Calculations on rhombohedral CdMgS2 in R3m (under biaxial strain of +0.75% in the (0001) plane) with PBEsol on HSE06 bands with spin–orbit coupling yield a one-third of the trace of the electron mobility tensor at 300 K of 281.0 cm²/(V s), a mean electron mobility in the plane of strain at 300 K of 287.9 cm²/(V s), a μe,⊥(300 K) along the strain-plane normal of 267.0 cm²/(V s), a p-type carrier mobility at 300 K (orientational average) of 19.15 cm²/(V s), a 300 K average hole mobility in the plane of the applied strain of 25.64 cm²/(V s) and a mobility of holes along the normal to the strained plane at T = 300 K of 6.151 cm²/(V s).
Calculations on cubic ZnTe ([001]–[110] shear strain: +4.5%) with PBEsol on HSE06 bands with spin–orbit coupling yield a one-third of the trace of the electron mobility tensor at 300 K of 1230 cm²/(V s) and a p-type carrier mobility at 300 K (orientational average) of 244.0 cm²/(V s). When unstrained ZnTe (F-43m) is measured, the hole mobility is 100 cm²/(V s) (298 K). When unstrained ZnTe (zincblende, F-43m) is measured, the electron mobility is 340 cm²/(V s) (300 K).
With PBEsol on HSE06 bands with spin–orbit coupling, we obtain for trigonal GeSi5 in P3m1 (under biaxial strain of -1.5% in the (0001) plane) (remark: doubtful) a one-third of the trace of the electron mobility tensor at 300 K of 993.4 cm²/(V s), a mean electron mobility in the plane of strain at 300 K of 879.8 cm²/(V s) and a μe,⊥(300 K) along the strain-plane normal of 1221 cm²/(V s).
Calculations on tetragonal Be2SeTe in P-4m2 with PBEsol on HSE06 bands with spin–orbit coupling yield a one-third of the trace of the electron mobility tensor at 300 K of 545.5 cm²/(V s), an electron mobility in the ab plane at 300 K of 639.6 cm²/(V s), an electron mobility along the c axis at 300 K of 357.3 cm²/(V s), a p-type carrier mobility at 300 K (orientational average) of 473.4 cm²/(V s), a hole mobility in the ab plane at 300 K of 516.5 cm²/(V s) and a hole mobility along the c axis at 300 K of 387.3 cm²/(V s).
Calculations on rhombohedral GaInS2 in R3m (under biaxial strain of -1% in the (0001) plane) with PBEsol on HSE06 bands with spin–orbit coupling yield a one-third of the trace of the electron mobility tensor at 300 K of 450.0 cm²/(V s), a mean electron mobility in the plane of strain at 300 K of 444.6 cm²/(V s), a μe,⊥(300 K) along the strain-plane normal of 460.9 cm²/(V s), a p-type carrier mobility at 300 K (orientational average) of 57.43 cm²/(V s), a 300 K average hole mobility in the plane of the applied strain of 15.06 cm²/(V s) and a mobility of holes along the normal to the strained plane at T = 300 K of 142.2 cm²/(V s).
With PBEsol on HSE06 bands with spin–orbit coupling, we obtain for tetragonal AlBN2 in P-4m2 (under 6 GPa) a one-third of the trace of the electron mobility tensor at 300 K of 468.7 cm²/(V s), an electron mobility in the ab plane at 300 K of 467.6 cm²/(V s) and an electron mobility along the c axis at 300 K of 471.1 cm²/(V s).
Calculations on trigonal AlBPSb in P3m1 (under biaxial strain of -1% in the (0001) plane) with PBEsol on HSE06 bands with spin–orbit coupling yield a one-third of the trace of the electron mobility tensor at 300 K of 748.9 cm²/(V s), a mean electron mobility in the plane of strain at 300 K of 647.8 cm²/(V s), a μe,⊥(300 K) along the strain-plane normal of 950.9 cm²/(V s), a p-type carrier mobility at 300 K (orientational average) of 1301 cm²/(V s), a 300 K average hole mobility in the plane of the applied strain of 1724 cm²/(V s) and a mobility of holes along the normal to the strained plane at T = 300 K of 454.3 cm²/(V s).
With PBEsol on HSE06 bands with spin–orbit coupling, we obtain for tetragonal SnSi7 in P-4m2 a one-third of the trace of the electron mobility tensor at 300 K of 721.7 cm²/(V s), an electron mobility in the ab plane at 300 K of 1027 cm²/(V s), an electron mobility along the c axis at 300 K of 110.2 cm²/(V s), a p-type carrier mobility at 300 K (orientational average) of 2641 cm²/(V s), a hole mobility in the ab plane at 300 K of 2783 cm²/(V s) and a hole mobility along the c axis at 300 K of 2356 cm²/(V s).
With PBEsol on HSE06 bands with spin–orbit coupling, we obtain for tetragonal Si5C3 in I-42m ([001] axis strained uniaxially by +3%) (remark: doubtful) a one-third of the trace of the electron mobility tensor at 300 K of 2812 cm²/(V s), an average electron mobility perpendicular to the stress at 300 K of 2189 cm²/(V s), a p-type carrier mobility at 300 K (orientational average) of 230.3 cm²/(V s), a hole mobility along the stress direction at 300 K of 156.8 cm²/(V s) and a mean hole mobility transverse to the applied stress at 300 K of 267.1 cm²/(V s).
Calculations on tetragonal AlB2P2As in I-4m2 (under biaxial strain of -1% in the (001) plane) with PBEsol on HSE06 bands with spin–orbit coupling (remark: doubtful) yield a one-third of the trace of the electron mobility tensor at 300 K of 621.1 cm²/(V s), a mean electron mobility in the plane of strain at 300 K of 521.4 cm²/(V s), a p-type carrier mobility at 300 K (orientational average) of 1063 cm²/(V s), a 300 K average hole mobility in the plane of the applied strain of 1087 cm²/(V s) and a mobility of holes along the normal to the strained plane at T = 300 K of 1016 cm²/(V s).
With PBEsol on HSE06 bands with spin–orbit coupling, we obtain for trigonal Al2GaP2As in P3m1 (under biaxial strain of +2.25% in the (0001) plane) a one-third of the trace of the electron mobility tensor at 300 K of 442.9 cm²/(V s), a mean electron mobility in the plane of strain at 300 K of 541.6 cm²/(V s), a μe,⊥(300 K) along the strain-plane normal of 245.5 cm²/(V s), a p-type carrier mobility at 300 K (orientational average) of 250.0 cm²/(V s), a 300 K average hole mobility in the plane of the applied strain of 119.7 cm²/(V s) and a mobility of holes along the normal to the strained plane at T = 300 K of 510.6 cm²/(V s).
With PBEsol on HSE06 bands with spin–orbit coupling, we obtain for tetragonal CdMgNa2As2 in P-4m2 a one-third of the trace of the electron mobility tensor at 300 K of 1002 cm²/(V s), an electron mobility in the ab plane at 300 K of 1047 cm²/(V s), an electron mobility along the c axis at 300 K of 910.7 cm²/(V s), a p-type carrier mobility at 300 K (orientational average) of 56.59 cm²/(V s), a hole mobility in the ab plane at 300 K of 73.68 cm²/(V s) and a hole mobility along the c axis at 300 K of 22.41 cm²/(V s).
With PBEsol on HSE06 bands with spin–orbit coupling, we obtain for monoclinic SnBaS2 in Pm a one-third of the trace of the electron mobility tensor at 300 K of 90.67 cm²/(V s) and a p-type carrier mobility at 300 K (orientational average) of 72.05 cm²/(V s).
Calculations on trigonal GeSi7 in P3m1 with PBEsol on HSE06 bands with spin–orbit coupling yield a one-third of the trace of the electron mobility tensor at 300 K of 599.6 cm²/(V s), an electron mobility in the ab plane at 300 K of 825.6 cm²/(V s), an electron mobility along the c axis at 300 K of 147.7 cm²/(V s), a mean electron mobility in the plane of strain at 300 K of 486.6 cm²/(V s), a μe,⊥(300 K) along the strain-plane normal of 825.6 cm²/(V s) and a hole mobility along the c axis at 300 K of 1170 cm²/(V s).
Calculations on trigonal Ag2CaSe2 in P-3m1 with PBEsol on HSE06 bands with spin–orbit coupling yield a one-third of the trace of the electron mobility tensor at 300 K of 335.3 cm²/(V s), an electron mobility in the ab plane at 300 K of 311.8 cm²/(V s), an electron mobility along the c axis at 300 K of 382.3 cm²/(V s), a p-type carrier mobility at 300 K (orientational average) of 26.89 cm²/(V s), a hole mobility in the ab plane at 300 K of 24.68 cm²/(V s) and a hole mobility along the c axis at 300 K of 31.31 cm²/(V s).
Calculations on 4H-SiC (under biaxial strain of -1.2% in the (0001) plane) with PBEsol on HSE06 bands with spin–orbit coupling yield a one-third of the trace of the electron mobility tensor at 300 K of 1334 cm²/(V s), a μe,⊥(300 K) along the strain-plane normal of 1540 cm²/(V s), a p-type carrier mobility at 300 K (orientational average) of 136.0 cm²/(V s), a 300 K average hole mobility in the plane of the applied strain of 145.6 cm²/(V s) and a mobility of holes along the normal to the strained plane at T = 300 K of 116.7 cm²/(V s). Experimentally, SiC (4H, P63mc) has an electron mobility of 400 cm²/(V s) (1e+18 carriers per cm³, approximate value). Experimentally, unstrained SiC (4H, P63mc) has a hole mobility of 120 cm²/(V s) (300 K, maximum).